Computed values

With LAK on r²SCAN geometries, we obtain for a Zn atom (bonded to 4 O; 3.39 Å from the defect) at an O vacancy (charge 0; the missing O was bonded to 2 Ga and 1 Zn; nearest metals Ga at 1.5 Å, Ga at 1.5 Å, Zn at 2.1 Å, Zn at 3.0 Å and Zn at 3.4 Å) in amorphous Ga-Zn oxide (Ga:Zn = 1:5) (remark: such values missed their lab check; a learned potential made the glass; the sign means little, as η is near 1) a quadrupole coupling C_Q of ⁶⁷Zn of 17.8 MHz.